* cyclo[C(CH3)CH2CH2CH2CH] species on the Al-terminated (110) face of D0₂₃-ZrAl3: rev-vdW-DF2 (remark: this method missed its lab check on binding energies) adsorption free energy in the harmonic approximation at 200 °C and 10 Pa 0.46 eV, adsorption free energy in the harmonic approximation at 300 °C and 10 Pa 0.74 eV, adsorption free energy in the harmonic approximation at 400 °C and 10 Pa 1.01 eV
* InGaZnO4 (space group P2/m, #10), nitrogen interstitial (N_i), Ga and Zn ordered in rows, charge 0, spin 1/2, about Cs symmetry, nucleus: In with 6 O at 2.11 to 2.26 Å, 2.93 Å from the atom with the most spin, mean of 2 alike: PBEsol on HSE06 geometries ¹¹⁵In nuclear quadrupole coupling constant 184 MHz, net spin within the atom's Voronoi cell 0.012 electrons
* Sc2O3 (amorphous), one Ar atom, at the bottleneck of one simulation cell, centered 1.19 Å from the nearest atom of the unperturbed glass, shortest guest–host contact Ar···Sc 2.52 Å: r2SCAN+rVV10 (remark: not checked against measurements; a learned potential made the glass; bonds of the glass change; what the saddle joins is unconfirmed; a lower path may be missing; the top is approximate, as no saddle converged) E_a for permeation (highest transition state on the easiest route through the glass vs. the free gas) 5.05 eV, diffusion energy barrier ΔE_diff (top of the easiest pathway through the glass, with the lowest-energy site as zero) 3.54 eV, ZPE correction to the permeation barrier 0.03 eV
* Si (space group Fd-3m, #227), copper replacing silicon at the Frank partial dislocation bordering an inserted extra plane, Burgers vector 1/3⟨111⟩, line along ⟨110⟩, fault plane (111), core structure: 5/7 ring, with every atom fourfold, one defect per 15.4 Å of line: HSE06 on r2SCAN geometries (remark: the same calculation in r2SCAN missed its lab check) dislocation binding energy for a Fermi level 0.19 eV above the valence band maximum, positive if attractive 2.12 eV, dislocation binding energy for a Fermi level 0.8 eV above the valence band maximum, positive if attractive 2.38 eV
* aqueous cleavage of the Si-B bond of SiH2(OH)-BH3⁻ (a cluster model of boron-doped silicon) by OH⁻ with N(CH3)4⁺, with 3 extra waters treated explicitly, 1 mol L⁻¹ preassembled etchant, direct pathway involving no adduct: LC-ωPBE-D3(BJ)/SMD//B3LYP-D4 (remark: this method missed its lab check) ΔG‡(25 °C, largest rise from reactants or any earlier minimum) 140.5 kJ/mol, log10 of the reaction rate per bond in 1/s from the Eyring equation at 25 °C with the preassociated etchant complex at 1 M -11.8
* a-InZnO (In:Zn = 1:3), O atom (bonded to 4 Zn; 2.81 Å from the defect) at interstitial H (charge -1; as H on metal; nearest metals Zn at 1.6 Å, Zn at 1.7 Å, Zn at 2.8 Å, Zn at 3.1 Å and Zn at 3.2 Å): HSE06 on r2SCAN geometries (remark: such values missed their lab check; a learned potential made the glass; usually not the lowest form at this charge; includes a lasting rearrangement of the glass) ¹⁷O quadrupole coupling C_Q (eQV_zz/h) -1.90 MHz
* a-GaZnO (Ga:Zn = 1:1), Zn atom (bonded to 4 O; 3.50 Å from the defect) at an O vacancy holding one H (charge -1; as H on metal; the missing O was bonded to 2 Ga and 1 Zn; nearest metals Ga at 1.2 Å, Ga at 1.8 Å, Zn at 2.1 Å, Ga at 3.4 Å and Ga at 3.7 Å): HSE06 on r2SCAN geometries (remark: such values missed their lab check; a learned potential made the glass; metals trap two of the electrons) C_Q (e²qQ/h) of ⁶⁷Zn 19.2 MHz
* Mo (space group Im-3m, #229), Sn_Mo at a ⟨100⟩-type edge dislocation, dislocation with b = ⟨100⟩ lying along ⟨011⟩ in the (011) slip plane, defect–image distance 8.9 Å along the line: DFT (PBEsol) (remark: the same calculation in r2SCAN missed its lab check in other metals) E_b to the dislocation, positive if attractive 1.44 eV
* bilayer of GaSe-type Ga2SSe (Se-Ga-Ga-S from the bottom) on SnS2 in AbC AbbA stacking, stacking order: bottom → top, anions: uppercase, in-plane lattices: strained to match: DFT (LDA) (remark: not checked against measurements) interlayer separation measured between the facing planes of atoms 2.928 Å, ΔV (top vacuum − bottom vacuum) -101.7 mV, interlayer shear frequency ω_S in the rigid-layer model 19.0 1/cm, interlayer breathing mode frequency in the rigid-layer approximation 29.5 1/cm
* otherwise hydrogen-covered germanium (110) face, band of the antisymmetric Ge-H stretch of GeH3 bonded to Ge (2 modes per cell) at the reacting site before the step GeH3* → GeH* + H2(g) (at two bonded surface atoms (Ge-GeH3 and Ge-H)), cell area 1.4 nm²: rev-vdW-DF2 (remark: not checked against measurements) surface-normal component of the infrared intensity per cell 0.8 km/mol
* MgZnO2 (Pmc2₁) with 3.12% Sn on the Mg site, 6.6×10²⁰ Sn atoms/cm³, long-range-ordered alloy, regularly spaced neutral dopants, constrained to the pristine r2SCAN cell, no SO coupling: LAK on r2SCAN geometries (remark: not checked against measurements) doping-induced shift of the lowest VBM-derived level -0.249 eV, SW of the lowest VBM sublevel 9 %, E_v(doped) − E_v(undoped) for the second-lowest sublevel of the split edge -0.008 eV, spectral weight w of the second-lowest-lying state split from the VB edge 67 %, shift upon doping of the third-lowest split VB-edge level 0.136 eV, spectral weight of level 3 (third-lowest in energy) of the split valence band edge 17 %
* Al2O3 (space group R-3c), cleavage on the (10-11) plane, corundum-type structure, with a stepped cut in a cell of 5.13 × 8.46 Å at 95°: DFT (r2SCAN) (remark: not checked against measurements) Griffith work of fracture after relaxation (both fracture surfaces together, lowest-energy structure identified by r2SCAN) 4.62 J/m²
* CH2CC(a) → CHCC(a) + H(a) on RuAl(110)-Al/Ru: harmonic transition-state theory on r2SCAN+rVV10//rev-vdW-DF2 (remark: the same calculation in rev-vdW-DF2 missed its lab check on barriers; the slab's lower magnetic state isn't used) log10 of the forward rate constant in s⁻¹ at 200 °C 9.6, log10 of the forward rate constant in s⁻¹ at 300 °C 10.2, log10 of the forward rate constant in s⁻¹ at 400 °C 10.6, log10 of the reverse reaction rate per site in s⁻¹ at unit coverages and 300 °C 6.3
* SiC (space group P63mc, #186), W_Si at the Si core of the basal-plane 30° Shockley partial dislocation, 4H polytype, Burgers vector 1/3⟨1-100⟩, line along ⟨11-20⟩, glide plane (0001), core structure: glide set, with its core atoms paired along the line, one defect per 12.3 Å of line: DFT (r2SCAN) (remark: not checked against measurements) +2/+1 charge-state transition energy at the dislocation core, referenced to the bulk valence band edge 0.51 eV, +1/0 charge-state transition energy at the dislocation core, referenced to the bulk valence band edge 1.42 eV, bulk defect level (+2/+1) above E_v 0.76 eV, bulk defect level (+1/0) above E_v 1.34 eV
* baddeleyite (ZrO2), complex formed by magnesium substituting for zirconium and carbon substituting for oxygen (Mg_Zr–C_O), charge 0, spin 1, on the O site with 3 Zr at a mean 2.09 Å, about C1 symmetry, nucleus: Mg with 6 O at 2.00 to 2.34 Å and 1 C at 2.40 Å, part of the defect, 2.4 Å from the atom with the most spin: r2SCAN on HSE06 geometries (remark: the sign means little, as η is near 1) ²⁵Mg NQCC -3.84 MHz
* clean (110) surface of aluminum, recoil ejection of Al from the surface, one trajectory following a 5.462 eV push of Al directly away from the surface along its normal, 11 Al-Al bonds holding it, 1.28 Å beneath the uppermost atom, 0.90 nm² cell at 0 K: r2SCAN molecular dynamics sphere-integrated magnetic moment on the Al after 8.59 fs 0.00 Bohr magnetons, sphere-integrated magnetic moment on the Al after 17.82 fs 0.00 Bohr magnetons, sphere-integrated magnetic moment on the Al after 25.88 fs 0.00 Bohr magnetons, sphere-integrated magnetic moment on the Al after 35.66 fs 0.00 Bohr magnetons, sphere-integrated magnetic moment on the Al after 43.9 fs 0.00 Bohr magnetons, sphere-integrated magnetic moment on the Al after 54.2 fs 0.00 Bohr magnetons